{"compound": "Mo6CoPt", "space_group": "P4/mmm, tetragonal", "system": "V_Co (q = 0), vs. pure elements, 32 atoms/cell", "method": "r2SCAN meta-GGA", "formation energy [eV]": 1.57}
{"compound": "BaPb2Sc4O9", "space_group": "R-3m, rhombohedral", "method": "r2SCAN meta-GGA", "formation energy per atom [eV/atom]": -3.07}
{"compound": "CoPdSi", "space_group": "P4/nmm, tetragonal", "system": "(100) facet, 10.5 Å thick film", "method": "PBEsol+DMFT", "largest paramagnetic-state d-shell local moment at long times [μB]": 0.744, "largest instantaneous d-shell magnetic moment [μB]": 1.488, "mass enhancement factor": 1.788}
{"compound": "Sc5HfN6", "space_group": "C2/m", "system": "(010) surface, 14.2 Å film", "method": "r²SCAN+SOC", "work function φ [eV]": 2.10}
{"compound": "Sc5Sb4Bi", "space_group": "Immm", "system": "neutral Sc vacancy (site 1 of 3), 30-atom cell", "method": "HSE06 hybrid DFT", "density of states N(E) averaged over approximately E_F ± 0.4 eV [states/eV per atom]": 0.253}
{"compound": "LaZnAl", "space_group": "Imm2, orthorhombic", "system": "Zn_La (q = 0) (site 1 of 2), vs. pure elements, 24 atoms/cell", "method": "HSE06 hybrid DFT", "remark": "doubtful: it includes the strain energy of another functional's geometry", "formation energy [eV]": 2.17}
{"compound": "AcCuOS", "space_group": "P4/nmm", "method": "DFT (PBEsol)", "atomic volume [Å³/atom]": 17.5}
{"compound": "VNi2Ga", "space_group": "I4/mmm, tetragonal", "system": "(100) facet, 7.8 Å thick film", "method": "DFT (PBEsol)", "work function φ [eV]": 4.65}
{"compound": "SbPS4", "space_group": "C2221", "method": "DFT (PBEsol)", "average electron effective mass [m0]": 0.49}
{"compound": "AuSbS2", "space_group": "P-1, triclinic", "method": "DFT (PBEsol)", "bulk elastic modulus [GPa]": 20}
{"compound": "Ca2Bi3", "space_group": "C2/m", "method": "DFT-LDA", "remark": "doubtful: it includes the strain energy of another functional's geometry", "formation energy per atom [eV/atom]": -0.69}
{"compound": "Pb2STe", "space_group": "R3m, rhombohedral", "system": "(11-20) facet, 12.8 Å thick film", "method": "DFT (PBEsol)", "E_vac − E_VBM [eV]": 4.59}